Calculated properties

NpOSe (P4/nmm), As_Se, 1 of 8 replaced; HSE12s; net spin moment of the cell: 23.39 μB; largest spin moment on one atom: 2.927 μB
AgCu6 (R-3), (11-20) face, 3.4 Å thick film; r2SCAN+SOC; density of states within about 0.2 eV of the Fermi level: 0.292 states/eV per atom
NbFe2 (Fd-3m), neutral V_Nb, 24-atom simulation cell; BEEF-vdW; density of states within about 0.4 eV of the Fermi level: 1.160 states/eV per atom; spin polarisation near the Fermi level: 0.70 %; net spin moment of the cell: 24.15 μB; largest spin moment on one atom: 1.892 μB
MgYScAl (F-43m); GGA-PBEsol; elastic constant C44: 68.07 GPa; Poisson's ratio (Hill average): 0.236; longitudinal speed of sound in a polycrystal: 5.776 km/s; transverse speed of sound in a polycrystal: 3.394 km/s; elastic Debye temperature: 398.6 K